Computed values

Calculations on the (100) surface of Fe-Al compound Fe8Al (I4/mmm) with DFT (r2SCAN) yield a surface energy of 2.26 J/m2.

Calculations on the calcium copper hafnium sulfide Ca2Cu2HfS5 (C2/m) with hybrid DFT (HSE06) yield a volume of 21.6 Å³/atom.

Calculations on Zn2ScSbO6 (R3) with hybrid DFT (HSE06) yield a calculated band gap of 4.58 eV.

With DFT (r2SCAN), we obtain for the rubidium yttrium selenide RbYSe2 (P63/mmc) a net magnetic moment of 0.00 μB/atom.

Calculations on the magnesium niobium vanadium oxide Mg2Nb2VO8 (C2/c) with DFT (r2SCAN) yield a shear modulus of 67 GPa and a Young's modulus of 176 GPa.

With DFT (r2SCAN), we obtain for Sc3In5O12 (Ia-3d) a volume of 12.7 Å³/atom.

Calculations on the copper molybdenum oxide Cu2MoO4 (P-1) with DFT (r2SCAN) yield a bulk modulus of 48 GPa.

With DD-r²SCANH with spin-orbit coupling, we obtain for ordered Hf0.75Ti0.25O2 (I-42m) an excess of the least direct gap over the band gap by DD-r2SCANH of 0.17 eV.